DFT results

Pb1 Se5 Sn4 [I4/mmm, #139] by PET-MAD-S 1.6 (machine-learned potential) -> lowest zone-center optical phonon frequency (negative if imaginary) -46.46 1/cm
Ge1 Re2 Si1 [P2<sub>1</sub>, #4] by PET-OMat-S (machine-learned potential) -> lowest zone-center optical phonon frequency (negative if imaginary) 86.53 1/cm
Al2 Cu1 Ir1 [P6<sub>3</sub>mc, #186] by PET-OMat-S (machine-learned potential) -> lowest zone-center optical phonon frequency (negative if imaginary) 58.04 1/cm
BaSnO2 [P21/c] by SevenNet-l3i5 (machine-learned potential) -> lowest zone-center optical phonon frequency (negative if imaginary) 33.34 1/cm
Al1 N4 Sc1 Y2 [R3m, #160] by PET-OMAD-S (machine-learned potential) -> lowest zone-center optical phonon frequency (negative if imaginary) 115.1 1/cm
InCu3O2 [P2] by MACE-MPA-0+D3(BJ) (machine-learned potential) -> lowest zone-center optical phonon frequency (negative if imaginary) 20.51 1/cm
Ga1 Mo1 Si1 [P3<sub>2</sub>12, #153] by DFT-PBE -> lowest zone-center optical phonon frequency (negative if imaginary) 108.7 1/cm
Ag1 Cd1 Li2 [F-43m, #216] by DFT-PBEsol -> lowest zone-center optical phonon frequency (negative if imaginary) 124.9 1/cm
Ga1 In2 O6 Sc1 [P-6m2, #187] by DFT-PBE -> lowest zone-center optical phonon frequency (negative if imaginary) 75.45 1/cm, average high-frequency dielectric constant 4.676, static refractive index n(0) averaged over directions 2.163
zinc silicon nitride [R3m, #160] by PET-MAD-S 1.6+D3(BJ) (machine-learned potential) -> lowest zone-center optical phonon frequency (negative if imaginary) 180.9 1/cm
Br1 P1 W1 [R3m, #160] by PBE+D3(BJ) -> lowest zone-center optical phonon frequency (negative if imaginary) 153.4 1/cm
CdGeN2 [R3m] by SevenNet-l3i5 (machine-learned potential) -> lowest zone-center optical phonon frequency (negative if imaginary) 89.64 1/cm
Hg4 Te5 Zn1 [Imm2, #44] by PET-OMat-S+D3(BJ) (machine-learned potential) -> lowest zone-center optical phonon frequency (negative if imaginary) 15.73 1/cm
As1 Co1 Cu1 Ga1 [Pmn2<sub>1</sub>, #31] by DFT-PBE -> lowest zone-center optical phonon frequency (negative if imaginary) 89.57 1/cm
lanthanum lutetium oxide [P3m1, #156] by MACE-MPA-0 (machine-learned potential) -> lowest zone-center optical phonon frequency (negative if imaginary) 81.33 1/cm
Ge4 Nb1 Ti1 [F222, #22] by MACE-MPA-0 (machine-learned potential) -> lowest zone-center optical phonon frequency (negative if imaginary) 102.2 1/cm